[r2SCAN] tetragonal HfRh (P4/mmm), lattice fixed to that of TiRh: mean nearest-neighbour distance = 2.688 angstrom, mean distance between the hafnium site and the 12 closest atoms = 2.771 angstrom
[HSE06] CSi5 (R32), +1% biaxial strain in the (0001) plane, other dimensions held: mean nearest-neighbour distance = 2.039 angstrom, minimum first-shell coordination distance d_min of C = 1.749 angstrom, largest C–ligand distance in the first coordination shell = 1.749 angstrom
[r2SCAN] rhombohedral Y5Ti3N8 (R-3m), lattice fixed to that of Y5Zr3N8: mean nearest-neighbour distance = 2.331 angstrom, mean distance between the titanium site and the 6 closest atoms = 2.285 angstrom
[r2SCAN] In2AsP (P4/mmm), +0.75% shear strain between [001] and [110]: mean nearest-neighbour distance = 2.792 angstrom, minimum first-shell coordination distance d_min of P = 2.792 angstrom, largest P–ligand distance in the first coordination shell = 2.811 angstrom